Calculated properties

formula  space group  case  theory  remark  result
amorphous InGaZnO4 of low density (4.75 g/cm³)  -  Zn atom (bonded to 4 O at 1.91 to 2.18 Å), defect-free, quenched sample 7  LAK on r2SCAN geometries  such values missed their lab check; a learned potential made the glass  electric quadrupole interaction constant C_Q(⁶⁷Zn) 26.4 MHz
reaction Ir(acac)3(g) + 69/2 O3(g) → Ir(s) + 15 CO2(g) + 69/2 O2(g) + 21/2 H2O(g)  -  acac: acetylacetonate  ωB97M(2) with measured sublimation enthalpies  the same calculation in ωB97M-V missed its lab check  reaction enthalpy at 298 K -138.37 eV
clean monoclinic ZrO2(-111)  -  ordered monolayer of the thiol C8H18S (R-SH → RS* + H*, R = octyl, H* on a surface anion), grafting density 4.51 molecules/nm², 2 per simulation cell  rev-vdW-DF2  protons moved, so the layer isn't quite the equation's product  N_gauche in the tails 0 per cell; mean molecule–substrate bond count 1 per molecule; average distance from the adsorbate's S to the surface Zr atoms it is bonded to 2.77 Å
F/C49-TiSi2(021) (atomic adlayer, Si-terminated substrate, a < c < b)  -  A = 1.36 nm²  rev-vdW-DF2  the surface itself rearranges  surface work function at 9.6 adsorbates/nm² 5.92 eV; Δq_Bader per adsorbate (mean, negative for electron gain) at 9.6 nm⁻² -0.85 e; surface work function at 11.1 adsorbates/nm² 5.81 eV; Δq_Bader per adsorbate (mean, negative for electron gain) at 11.1 nm⁻² -0.85 e
wurtzite gallium(III) nitride  -  Pt_i, spin-polarized, total moment 0 μB at charge state +2 and 1 μB at charge state +1  HSE  -  total mass-weighted distortion ΔQ (+2/+1) 8.08 amu^½ Å; ΔR_max between charge states +2 and +1 0.43 Å
a-InGaZnO (In:Ga:Zn = 1:1:2)  -  O atom (neighbours Zn at 1.99 Å (which has 5 O), In at 2.15 Å (6 O), In at 2.16 Å (5 O); 3.19 Å from the defect) at an O vacancy holding one H (charge 0; as H on metal; the missing O was bonded to 1 In, 1 Ga and 2 Zn; nearest metals In at 2.0 Å, In at 2.0 Å, Zn at 2.1 Å, Ga at 2.6 Å and Zn at 3.3 Å)  r²SCAN  not checked against measurements; a learned potential made the glass; it may ionize in a larger cell; this form is never the stable one in HSE06  ¹⁷O isotropic hfcc -44.2 MHz; principal ¹⁷O hyperfine coupling constant of smallest magnitude -37.3 MHz; ¹⁷O hyperfine coupling A_yy (intermediate-magnitude principal value) -37.4 MHz; largest-magnitude principal value of the ¹⁷O hyperfine tensor -57.9 MHz
a free-standing (001) film of 6 cation layers cut from monoclinic (P21/c) HfO2  -  with 1 × (O replaced by 2 F) on each face per 26 Å² cell  r2SCAN+rVV10  not checked against measurements  cation-plane spacing d(1–2), numbered from the outermost plane, mean of top and bottom 2.577 Å; cation-plane spacing d(2–3), numbered from the outermost plane, mean of top and bottom 2.595 Å; cation-plane spacing d(3–4), numbered from the outermost plane, mean of top and bottom 2.592 Å
dehydrated a-SiO2 (strained, exposed Si sites, 1.4 free OH nm⁻²)  -  Si atom (bonded to O and 3 C) of intact adsorbed SiMe3(OMe), adsorbate coverage of 0.69 per nm²  r2SCAN+rVV10  one small patch, and a learned potential made the glass; the surface is metastable, as it has a lower form  bond length d(Si-O) 1.75 Å; smallest bonded Si–C distance 1.85 Å; longest Si–C bond length 1.86 Å; vertical offset Δz from the highest non-H atom of the pre-adsorption surface 1.1 Å
reaction Ti(N(CH3)2)2(Cp)* → Ti(N(CH3)2)2* + (Cp)* on N/Ti-terminated TiN(100)  -  -  rev-vdW-DF2  this method puts whole depositions too far uphill  ΔE of reaction with adsorbates at infinite separation 0.92 eV
HCl* + O* → OH* + Cl* step on the Al/Ni-terminated (110) facet of NiAl  -  -  rev-vdW-DF2  -  TS Cl···H distance (bond cleavage) 1.41 Å; H–O distance in the transition state, forming bond 1.49 Å; ν‡ (magnitude of the imaginary frequency, fixed slab) 91 cm-1; net adsorbate charge at the transition state from Bader analysis -1.55 e; ZPVE correction to the forward barrier height 0.00 eV
the gas-phase reaction ScCl2(NCO) → ScCl2 + NCO  -  -  CCSD(T)//PBE0-D3(BJ)  not checked against measurements  BDE at 298 K 511.6 kJ/mol
2×1-reconstructed Si0.5Ge0.5(100) surface, one H per dimer atom  -  etch step H2O2(g) → H2O (near the surface, with no covalent bond to it) + O (on the site's own Si and its neighbour Ge), with the surface's Si-Ge (the named bond) parted (the first reaction of H2O2 near the Si-Ge dimer bond of (*Ge)(*GeH)(*Si)SiH), 1.22 nm² cell, Si site starting with bonds of 1.49 Å to H, 2.36 Å to another Si, and 2.40 and 2.45 Å to Ge  transition-state theory on rev-vdW-DF2//r2SCAN+rVV10  r2SCAN+rVV10 missed its lab check on barriers; another bond may react more easily; one random arrangement of the alloy  log10 of the rate per empty site in s⁻¹ for gas-phase reactant at 1 Torr crossing the barrier at 25 °C -3.2; log10 of the rate per empty site in s⁻¹ for gas-phase reactant at 1 Torr crossing the barrier at 250 °C -0.8; log10 of the rate per empty site in s⁻¹ for gas-phase reactant at 1 Torr crossing the barrier at 600 °C 0.7; log10 k_ads→TS (s⁻¹) at 25 °C, adsorbed state as reactant 3.4; log10 k_ads→TS (s⁻¹) at 250 °C, adsorbed state as reactant 7.0
one Cu adatom on free-standing monolayer 1H-MoS2 with one Mo replaced by Re  -  -  r2SCAN+rVV10  not checked against measurements; assumes that the spin changes freely  E_b for penetration through the sheet, from the landing site 3.31 eV
Σ19 (116)[1-10] symmetric tilt grain boundary in bcc Mo  -  -  r2SCAN + Landauer transport  this method missed its lab check  AR 0.856 fΩ m²; 1 − T̄ (T̄ = mean electron transmission probability) 51.4 %; specific Landauer conductance (per unit area) 0.6013 ×10¹⁵ S/m²
fragmentation of surface-bound Mo(HCl)(NH2) into surface-bound Mo(NH2) and HCl on the (001) face of beta-Mo2N terminated by molybdenum and nitrogen  -  -  RPBE//rev-vdW-DF2  this method puts whole depositions too far uphill  ΔE of reaction with adsorbates at infinite separation 0.21 eV
CH3C(CH)CHC(C)CH2(a) → CH3C(C)CHC(C)CH2(a) + H(a) on the Ru(10-15) facet  -  -  RPBE//rev-vdW-DF2  not checked against measurements  ΔE of reaction with adsorbates at infinite separation -0.65 eV
clean (110) surface of tungsten  -  pentakis(dimethylamido)tantalum adsorbed on a full inhibitor layer of acetylacetone (enol) (bound by Hacac → C5H7O2* + ½ H2; 2.7 per nm²), less one molecule per cell,, supercell area of 1.48 nm²  rev-vdW-DF2//r2SCAN+rVV10  not checked against measurements  molecular adsorption energy (negative if bound) -0.90 eV
O vacancy holding one H in amorphous In-Ga oxide (In:Ga = 2:1)  -  averaged over sites  HSE06 (relaxed in HSE06)  a learned potential made the glass; not checked against measurements; leaves out levels buried in the valence band, so may be too shallow; some of its traps are shallow in r2SCAN, and may ionise in a larger cell  filled Kohn-Sham defect level relative to the conduction band minimum, charge -1 -0.81 eV
gas-phase reaction B(NEt2)3 + NH3 → B(NH2)(NEt2)2 + HNEt2  -  -  r2SCAN-D4//PBE0-D3(BJ)  not checked against measurements  enthalpy of reaction at 298 K -3.3 kJ/mol
a-InGaZnO (In:Ga:Zn = 1:3:6)  -  O atom (bonded to 1 In and 2 Zn; 3.65 Å from the defect) at an O vacancy (charge +2; the missing O was bonded to 2 In, 1 Ga and 1 Zn; nearest metals In at 2.0 Å, Zn at 2.2 Å, Ga at 2.3 Å, In at 2.7 Å and Zn at 3.3 Å)  r²SCAN  not checked against measurements; a learned potential made the glass; includes a lasting rearrangement of the glass; without the cell's charged background, about 0.2 eV higher per unit of positive charge; with the core hole its sign may differ  initial-state O 1s binding energy relative to the average for oxygen in the defect-free film -0.46 eV; initial-state ΔBE(O 1s) vs. the same atom without the defect -0.02 eV
splitting of surface-bound SiCl3N(C(CH3)(NCH3))(CH3) into surface-bound SiCl2N(C(CH3)(NCH3))(CH3) and one Cl adatom on the IrSi(011) slab terminated by silicon (bulk cell edges b < a < c)  -  -  RPBE//rev-vdW-DF2  not checked against measurements; a lower, chelated state may have been missed  ΔE of reaction with adsorbates at infinite separation -1.79 eV
wurtzite zinc(II) oxide  P6_3mc, No. 186  (Mg_Zn–V_Zn) defect complex, charge -1, spin 1/2, about Cs symmetry, nucleus: Zn with 4 O at 1.92 to 2.01 Å, 2.01 Å from the atom with the most spin  HSE  the isotropic part lacks core polarization  isotropic hyperfine coupling constant of ⁶⁷Zn -17.5 MHz; ⁶⁷Zn anisotropic hyperfine constant b (A∥ = a + 2b) 2.17 MHz
cuprite dicopper oxide  -  Na_Cu, charge 0, atom: Cu with 2 O at 1.83 to 1.84 Å, 3.1 Å from the defect  r²SCAN  -  ground-state Bader charge of Cu 0.54 e; shift in the QTAIM atomic charge of Cu from its value in the defect-free crystal -0.01 e
AlTi2C  P6_3/mmc, No. 194  Mo_Al  r²SCAN  -  Bader charge on Mo -1.41 e; local magnetic moment on Mo 0.03 μ_B; V_rel -3.3 Å³; d_min(Mo-Ti) 2.76 Å; d_min(Mo-Al) 2.82 Å